DFT results

GeSi$_{10}$C [P3m1, #156] by PBEsol => Hill-averaged shear modulus G$_{H}$ 57.45 GPa, Young's modulus (Voigt–Reuss–Hill average) 143.8 GPa, c$_{11}$ 166.6 GPa, c$_{12}$ 61.50 GPa, c$_{13}$ 48.43 GPa, c$_{33}$ 219.6 GPa
Mg$_{2}$GeO$_{4}$ [P$\bar{3}$m1, #164] by rigid-ion Morse (force field) => Hill-averaged shear modulus G$_{H}$ 48.00 GPa, Young's modulus (Voigt–Reuss–Hill average) 125.5 GPa, c$_{11}$ 146.3 GPa, c$_{12}$ 79.90 GPa, c$_{13}$ 62.11 GPa, c$_{33}$ 308.1 GPa [experiment: Mg2GeO4 (spinel, Fd-3m): shear modulus = 110 GPa (single crystal, 298 K)]
Ba$_{2}$CuPdGe$_{6}$ [Amm2, #38] by MACE-MPA-0 (machine-learned potential) => Hill-averaged shear modulus G$_{H}$ 27.29 GPa, Young's modulus (Voigt–Reuss–Hill average) 71.17 GPa, Voigt-Reuss-Hill Poisson ratio ν$_{VRH}$ 0.304, longitudinal sound velocity v$_{l}$ (polycrystalline) 3.841 km/s, v$_{t}$ (polycrystal) 2.039 km/s, Debye temperature (elastic) 241.1 K
Pb$_{2}$Sn$_{2}$HgS$_{5}$ [Cm, #8] by PBEsol => Hill-averaged shear modulus G$_{H}$ 25.27 GPa, Young's modulus (Voigt–Reuss–Hill average) 63.97 GPa, Voigt-Reuss-Hill Poisson ratio ν$_{VRH}$ 0.266, longitudinal sound velocity v$_{l}$ (polycrystalline) 3.400 km/s, v$_{t}$ (polycrystal) 1.920 km/s
CuAlGaS$_{3}$Br [Cm, #8] by PBEsol => Hill-averaged shear modulus G$_{H}$ 24.76 GPa, Young's modulus (Voigt–Reuss–Hill average) 63.06 GPa, highest Γ-point phonon frequency of the simulation cell 448.9 cm⁻¹, enthalpy of mixing ΔH$_{mix}$ from the Cm end members CuGa$_{2}$S$_{3}$Br and CuAl$_{2}$S$_{3}$Br -3.341 meV per atom, Voigt-Reuss-Hill Poisson ratio ν$_{VRH}$ 0.274, longitudinal sound velocity v$_{l}$ (polycrystalline) 4.577 km/s
CuHf$_{2}$Bi$_{3}$ [P$\bar{4}$m2, #115] by PET-OMat-S (machine-learned potential) => Hill-averaged shear modulus G$_{H}$ 36.57 GPa, Young's modulus (Voigt–Reuss–Hill average) 95.26 GPa, c$_{11}$ 107.3 GPa, c$_{12}$ 68.94 GPa, c$_{13}$ 57.11 GPa, c$_{33}$ 144.4 GPa
InAlP2 [Pmm2] by PET-OMAD-S (machine-learned potential) => Hill-averaged shear modulus G$_{H}$ 34.89 GPa, Young's modulus (Voigt–Reuss–Hill average) 90.37 GPa, Voigt-Reuss-Hill Poisson ratio ν$_{VRH}$ 0.295, empirical-model Hv 5.268 GPa, longitudinal sound velocity v$_{l}$ (polycrystalline) 5.686 km/s, v$_{t}$ (polycrystal) 3.065 km/s
V$_{5}$Al [Cmmm, #65] by PET-MAD-S 1.6 (machine-learned potential) => Hill-averaged shear modulus G$_{H}$ 56.82 GPa, Young's modulus (Voigt–Reuss–Hill average) 151.6 GPa, Voigt-Reuss-Hill Poisson ratio ν$_{VRH}$ 0.334, longitudinal sound velocity v$_{l}$ (polycrystalline) 6.325 km/s, v$_{t}$ (polycrystal) 3.156 km/s, Debye temperature (elastic) 440.9 K
Ga2SnTe [I-42d] by PBEsol => Hill-averaged shear modulus G$_{H}$ 23.46 GPa, Young's modulus (Voigt–Reuss–Hill average) 59.54 GPa, c$_{11}$ 63.94 GPa, c$_{12}$ 33.55 GPa, c$_{13}$ 31.49 GPa, c$_{33}$ 65.05 GPa
RuCo$_{2}$Ag [P3m1, #156] by PET-OMat-S (machine-learned potential) => Hill-averaged shear modulus G$_{H}$ 69.29 GPa, Young's modulus (Voigt–Reuss–Hill average) 182.8 GPa, c$_{11}$ 303.4 GPa, c$_{12}$ 137.9 GPa, c$_{13}$ 95.09 GPa, c$_{33}$ 261.0 GPa
Rh$_{7}$Sn [Fm$\bar{3}$m, #225] by GFN1-xTB (tight binding) => Hill-averaged shear modulus G$_{H}$ 104.1 GPa, Young's modulus (Voigt–Reuss–Hill average) 268.5 GPa, c$_{11}$ 311.0 GPa, c$_{12}$ 163.6 GPa, c$_{44}$ 131.2 GPa, Voigt-Reuss-Hill Poisson ratio ν$_{VRH}$ 0.290
K$_{2}$PF$_{5}$ [I4mm, #107] by PBEsol => Hill-averaged shear modulus G$_{H}$ 9.17 GPa, Young's modulus (Voigt–Reuss–Hill average) 23.84 GPa, c$_{11}$ 33.76 GPa, c$_{12}$ 11.14 GPa, c$_{13}$ 13.68 GPa